First-principles data

1. Nb<sub>2</sub>WCo<sub>9</sub> intermetallic (P4/mmm), Mo<sub>Nb</sub>, 1 out of 8: r2SCAN+SOC (remark: doubtful: it includes the strain energy of another functional's geometry) substitutional energy 0.76 eV
2. hafnium zirconium carbide HfZr<sub>2</sub>C<sub>3</sub> (P-3m1): r2SCAN+rVV10+SOC cell volume per atom 12.8 A^3/atom
3. Au6Cu3Ga2 (P-1), neutral Au vacancy (next to 6 Au, 4 Cu and 2 Ga), 33-atom cell, from the pure elements: PBEsol formation energy E<sub>f</sub> 0.51 eV
4. YbCu<sub>4</sub>Al<sub>8</sub> intermetallic (Immm), V<sub>Al</sub><sup>×</sup> (14-fold site), 26 atoms per supercell, pure elements as reference: PBEsol (remark: doubtful: it relaxed to a cell whose proportions differ from the given one's by over 8%) formation energy E<sub>f</sub> 1.21 eV
5. graphite (C) (P6<sub>3</sub>/mmc), Al<sub>C</sub> (site 1 of 2), 1 out of 48: rVV10 (remark: doubtful: the cell's symmetry or starting geometry may have kept it from a lower structure) substitutional energy 6.92 eV
6. BaPtP2 (P2/m), neutral P vacancy, 32-atom cell, from the pure elements: r2SCAN+SOC (remark: doubtful: it includes the strain energy of another functional's geometry) formation energy E<sub>f</sub> 2.22 eV
7. AgCu<sub>2</sub> intermetallic (P-3m1), (11-20) surface, 4.0 Å thin film: HSE06 (remark: doubtful: it includes the strain energy of another functional's geometry) specific surface energy 1.13 J/m^2
8. NiPtAg<sub>4</sub>Cu<sub>10</sub> intermetallic (Pm): SevenNet-l3i5 (machine-learned potential) Hill-averaged shear modulus G<sub>H</sub> 34.95 GPa, modulus of elasticity (Hill average) 96.65 GPa, frequency of the highest optical mode at Γ in the computed cell 262.4 cm^-1, NiAg<sub>2</sub>Cu<sub>5</sub>–PtAg<sub>2</sub>Cu<sub>5</sub> mixing energy (R3m endmembers as reference) -10.43 meV/atom, ν<sub>H</sub> 0.383, polycrystalline longitudinal sound velocity 4.291 km s⁻¹